Calculated properties

Formula; Symmetry; System; Theory; Remark; Result; observed
TiTa₄Mo₅; P4/mmm; -; PBEsol; -; "elastic constant C33 345.6 GPa; elastic constant C44 44.73 GPa; Poisson's ratio (Voigt–Reuss–Hill average) 0.374; longitudinal wave velocity of the polycrystalline aggregate 4.960 km/s; polycrystalline transverse sound velocity 2.226 km/s; Debye temperature ΘD from the average sound velocity 295.9 K"; -
wolframite-type FeMoO₄; -; (110) face, 3.6 Å thick; PBEsol; -; magnetic moment per atom 0.7 μB per atom; -
LaAu₃Ge; P1; antimony substituting for germanium (Sb(Ge)), 1-in-7 replacement; BLYP; doubtful: it includes the strain energy of another functional's geometry; ΔE_sub 0.3 eV; -
Mg₂ZnS₂Se; Cmc2₁; (100) face, 11.9 Å thick; r2SCAN+D4; -; electron affinity χ 2.8 eV; -
Y3CuO; Cmcm; (100) surface, 3.6 Å film; r2SCAN+D3(BJ)-ATM; -; WF 2.9 eV; -
CrVO4-type InPO₄; -; -; optB86b-vdW; -; "calculated largest Eg near the Fermi energy 2.631 eV; calculated HOMO-LUMO gap 2.631 eV"; band gap 4.5 eV (orthorhombic)
KNa2CrO4; I-42m; (100) surface, 11.5 Å film; r2SCAN; -; magnetic moment per atom 0.1 μB per atom; -
CaPd₂InGa; P4/nmm; (100) face, 4.3 Å thick; MS-B86bl; doubtful: it includes the strain energy of another functional's geometry; surface energy γ 0.9 J m⁻²; -
Na₂SVO₄F₃; P1̄; neutral missing oxygen atom (Va(O)) (site 1 of 4), supercell size: 44 atoms; r2SCAN; -; "total magnetic moment per cell 8 μB; largest on-site spin moment 1.635 μB"; -
KGeTaS₅; P1̄; molybdenum substituting for tantalum (Mo(Ta)), 1-in-6 replacement; HSE06; doubtful; calculated largest Eg near the Fermi energy 1.113 eV; -
Rb₃NiF₇; P4/mbm; neutral native rubidium interstitial (Rbᵢ), supercell size: 44 atoms; r2SCAN; -; "total magnetic moment per cell 1 μB; largest on-site spin moment 0.420 μB"; -
Sc₂CS; P6₃/mmc; -; SevenNet-l3i5 (machine-learned potential); -; formation energy per atom -1.3 eV atom⁻¹; -